r2SCAN predicts that YbCo6Ge6 in P6/mmm has a mean imaginary dielectric constant ε₂ due to interband transitions at wavelengths of 800 to 2500 nm of 36.
r²SCAN+U predicts that Sr₈Co₈O₂₃ in Fmm2 has a cell volume per atom of 11.7 Å³ per atom.